Calculated properties

Substitutional tin on the bismuth site in monoclinic Ba2BiSbO6 (growth conditions giving the lowest defect formation energy) was studied in r2SCAN with HSE06 band edges, where its formation energy with Fermi level at valence band top (charge +1) equals -1.13 eV, its formation energy with Fermi level at valence band top (charge 0) equals 1.32 eV and its formation energy with Fermi level at valence band top (charge -1) equals 3.30 eV.

F on Se's site in Ag2Al2Se3S (C2) (site 2a at 0 0.71 0) was studied in r2SCAN with HSE06 band edges, where its transition level above valence band (+1/-1) equals 1.83 eV and its transition level below conduction band (+1/-1) equals 0.67 eV.

the I3 Np1 (0 4 1) surface (Cmcm, no. 63) (I termination above I, I, Np and I) was studied in r2SCAN+rVV10, where its moment within spheres of topmost atoms (Np) equals 3.87 μB.

Within r2SCAN with HSE06 band edges, substitutional bismuth on the zinc site in Ga1 In1 O4 Zn1 (R3m, no. 160) (remark: further charges may be stable) is found to have a transition level above valence band (+3/+2) of 0.65 eV, a transition level below conduction band (+3/+2) of 2.36 eV, a transition level above valence band (+2/+1) of 1.14 eV, a transition level below conduction band (+2/+1) of 1.87 eV and a transition level below conduction band (+1/0) of 0.03 eV.

Within HSE06 hybrid DFT, Zr on Sc's site in ScPSe3S (P-1) (remark: further charges may be stable) is found to have a transition level above valence band (+1/0) of 1.53 eV and a transition level below conduction band (+1/0) of 0.47 eV.

Within HSE06 hybrid DFT, substitutional strontium on the hafnium site complexed with substitutional yttrium on the hafnium site in baddeleyite-type HfO2 (remark: the host may rearrange around Sr_Hf–Y_Hf(0); the host may rearrange around Sr_Hf(+1)) is found to have a binding energy (positive if they attract) (Sr_Hf(+1) + Y_Hf(-1) → Sr_Hf–Y_Hf(0)) of 0.52 eV.

The (100) surface of Mg2CdSeS2 (Cmc21) (ending in MgS over MgS, from the bulk band edges) was studied in r2SCAN+rVV10, where its electron affinity equals 3.66 eV.

Within r2SCAN meta-GGA, a dilute Zn solute in CaPdSi (P21/c) (remark: it replaces Si; with a chemical potential of -0.62 eV for the replaced atom) is found to have a heat of solution from its element of -0.08 eV.

the ordered AgIn0.5Ga0.5Se2 (1 0 1) surface (I-4, no. 82) (Se termination above In, from the bulk band edges) was studied in HSE06 hybrid DFT, where its ionization energy equals 6.04 eV.

Within r2SCAN+rVV10 with HSE06 band edges, substitutional silicon on the phosphorus site in Na1 P15 (P-1, no. 2) (2i site at (0.34, 0.69, 0.93)) (remark: further charges may be stable) is found to have an emission width at 300 K (electron capture at charge 0) of 0.29 eV.

Within r2SCAN meta-GGA, the neutral samarium vacancy in In9 Ni4 Sm11 (Cmmm, no. 65) (Sm-rich chemical potentials, position 4i, (x, y, z) = (0, 0.16, 0)) is found to have a formation energy of 1.76 eV.

Within r2SCAN meta-GGA, the Ba3 N2 O12 Si6 (10-10) surface (P-3, no. 147) (Si termination above O) is found to have a filled surface states above valence top of 0.71 eV, an empty surface states below conduction bottom of 1.11 eV and a tensile surface stress averaged over directions of -0.2 N/m.